Calculated properties

With MACE-MPA-0 (machine-learned potential), we obtain for the V_{O}⁰ defect in Li₃BaNb₄O₁₂ (#204) (40-atom cell, from the pure elements) a defect formation enthalpy ΔH_f of 5.86 eV.
With DFT-HSE06, we obtain for the V_{Y}⁰ defect in YAgS₂ (#62) (32-atom cell, from the pure elements) (remark: doubtful: it includes the strain energy of another functional's geometry) a defect formation enthalpy ΔH_f of 9.02 eV.
With r²SCAN+SOC, we obtain for the V_{Se}⁰ defect (next to 4 Zn) in HgZn₃S₃Se (#160) (48-atom cell, from the pure elements) (remark: doubtful: it includes the strain energy of another functional's geometry) a defect formation enthalpy ΔH_f of 4.05 eV.
Calculations on the V_{S}⁰ defect (site 2 of 3) in CdHgSTe (#156) (36-atom cell, from the pure elements) with DFT-r2SCAN yield a defect formation enthalpy ΔH_f of 1.69 eV.
With TM, we obtain for a neutral O vacancy (next to 1 Cd and 3 Sc) in Sc4CdZnO8 (F-43m) (28-atom cell, from the pure elements) (remark: doubtful: it includes the strain energy of another functional's geometry) a defect formation enthalpy ΔH_f of 4.84 eV.
Calculations on a neutral Sc-on-In antisite (site 3 of 3) in Sc3In5 (Cmmm) (32-atom cell, Sc-rich) with rev-vdW-DF2 (remark: doubtful: it includes the strain energy of another functional's geometry) yield a defect formation enthalpy ΔH_f of -0.33 eV.
Calculations on the V_{Hf}⁰ defect in HfZrFe₄ (#216) (24-atom cell, from the pure elements) with r²SCAN-L (remark: doubtful: it includes the strain energy of another functional's geometry) yield a defect formation enthalpy ΔH_f of 3.07 eV.
With optB88-vdW, we obtain for a neutral Pt vacancy (site 1 of 2) in PdPt3S4 (P42/m) (32-atom cell, from the pure elements) a defect formation enthalpy ΔH_f of 1.76 eV.